Simulation summary

hexagonal La₂O₃ [P3̄m1], bromine in an interstitial position, in the lowest form on its migration path; HSE06 (remark: not checked against measurements); relaxation volume for q = -1, EF at the VBM 45.2 Å3; charge-state -1 relaxation volume, Fermi level pinned to the conduction band edge 44.3 Å3
a-In-Ga-O (cation ratio In:Ga = 2:1), O atom (bonded to 2 In and 1 Ga; to 3 In and 1 Ga without the defect; 2.80 Å from the defect) at an O vacancy (charge +2; the missing O was bonded to 1 In and 2 Ga; nearest metals Ga at 2.6 Å, In at 2.7 Å, In at 2.9 Å, Ga at 2.9 Å and Ga at 3.5 Å); LAK on r²SCAN geometries (remark: such values missed their lab check; a learned potential made the glass; includes a lasting rearrangement of the glass); C_Q (e²qQ/h) of ¹⁷O 4.62 MHz
monoclinic ZrO₂, carbon in an interstitial position, net spin 1 μB at charge +1 and 0 μB at charge 0; r2SCAN (remark: one charge is never the lowest (negative U)); generalised configuration coordinate offset ΔQ between the +1 and 0 charge states 1.96 amu^½ Å; maximum displacement of any atom between the q = +1 and q = 0 geometries 0.25 Å
wurtzite AlN [P63mc], S on N's site next to Sc on Al's site, charge 0, spin 1/2, about Cs symmetry, nucleus: Al with 3 N at 1.85 to 1.87 Å and 1 S at 2.19 Å, 3.8 Å from the atom with the most spin; r²SCAN on HSE06 geometries; e²qQ/h of ²⁷Al 8.99 MHz; net spin within the atom's Voronoi cell 0.027 electrons
reaction of Sn(N(CH₃)₂)4 with BH₃ in the gas phase to give SnH(N(CH₃)₂)3 and BH₂N(CH₃)₂; transition-state theory with Eckart tunneling on PBE0-D3(BJ)//ωB97X-D3(BJ) (remark: not checked against measurements; in ωB97M-V at 300 °C it's limited by collisions, so only an upper bound; overstated, as the saddle lies below the reactants); log10(k∞/cm³ molecule⁻¹ s⁻¹) at 100 °C -9.2; log10(k∞/cm³ molecule⁻¹ s⁻¹) at 200 °C -9.2; log10(k∞/cm³ molecule⁻¹ s⁻¹) at 300 °C -9.1; log10(k∞/cm³ molecule⁻¹ s⁻¹) at 400 °C -9.1
Mo [Im-3m], Cu-B pair (Cu on Mo's site and interstitial B), 108-site supercell, 3.51 Å apart, sharing 2 host neighbours, B beside 6 Mo; r2SCAN (remark: not checked against measurements; the interaction reaches far, so further shells and periodic images may matter); E_bind (> 0 attractive, < 0 repulsive) 0.116 eV
3C-SiC, iron-on-silicon substitution, 3C polytype, charge +1, spin 1/2, about D2d symmetry, nucleus: Si with 4 C at 1.88 to 1.92 Å, 3.09 Å from the atom with the most spin, mean of 4 alike; HSE06 (remark: the ground state is unsure; may be spin-contaminated; the isotropic part lacks core polarization); smallest-magnitude principal value of the ²⁹Si hyperfine tensor -25.6 MHz; intermediate-magnitude principal value of the ²⁹Si hyperfine tensor -26.5 MHz; ²⁹Si HF tensor principal value Aii (largest in magnitude) -32.5 MHz
bare rutile SnO2(110), ordered monolayer of the phosphonic acid C7H9O3P (R-PO(OH)2 → RPO3H* + H*, R = benzyl, H* on a surface anion), 4.66 molecules per nm², 2 per cell; rev-vdW-DF2 (remark: this kind of calculation missed its lab check; sensitive to the slab's thickness; such tilts were far too large; not every molecule is bonded to the surface; a proton has passed between the heads, so the equation gives their average form); average inclination of the tails to the substrate normal 14 deg
alpha-quartz SiO₂, sulfur-on-oxygen substitution paired with hydrogen in an interstitial position, net spin 0 μB at charge +1 and 1 μB at charge 0, in a metastable form at charge 0; HISS (remark: one charge is never the lowest (negative U); this method missed its lab check); (+/0) defect level above the top of the valence band 6.59 eV; (+/0) defect level below the bottom of the conduction band 2.38 eV
monoclinic HfO2 [P21/c], Li on Hf's site, charge -1, C1 symmetry; HSE06 at r²SCAN's lattice; average distance between the defect Li atom and 2 neighboring O atoms 1.975 Å; O–O bond length at the defect 1.454 Å
reaction Ru(cymene)(chd)* → Ru(cyclo[CH2CHCHCHCHCH])(cymene)* + H* on Ru(10-15) precovered with 5.9 CO per nm², 1.69 nm² cell, chd: 1,3-cyclohexadiene, cymene: p-cymene; RPBE//rev-vdW-DF2 (remark: an adsorbate's ring lies on the surface, and has nearly left its metal; the barrier may be too high, as the path starts above the reactants' lowest state; the reactant is unbound in this method, so this means little); activation barrier relative to the adsorbed reactant 0.55 eV
TiSi2 [Fddd], C54 structure, axes b < a < c, in hydrostatic tension; r2SCAN (remark: not checked against measurements; approximate; only a few wavevectors were tested); elastic-instability-limited theoretical strength (true stress) 20.4 GPa; average linear strain ΔL/L0 at the first loss of stability 8.5 %